Simulation summary

| Compound | System | Functional | Remark | log10(rate on TiN(100) / rate on SiO$_2$) at 350 °C |
|---|---|---|---|---|
| TiN(100) (bare) versus OH-terminated a-SiO$_2$ at 4.1 per nm² | initial uptake of (2,4-dimethylpentadienyl)(ethylcyclopentadienyl)ruthenium after the inhibitor 3-hexyne (100 Pa; a full layer wherever it stays), precursor pressure of 10 Pa | transition-state theory on rev-vdW-DF2//r2SCAN+rVV10 (no better than guessing on published processes) | this method missed its lab check on sticking probabilities; first steps on ideal surfaces, not a film's selectivity; one patch of a glass that a learned potential made; the slab has a lower form; this approach missed its lab check on selectivity; uptake on SiO2 is rough; uptake on TiN(100) is rough | -35.3 |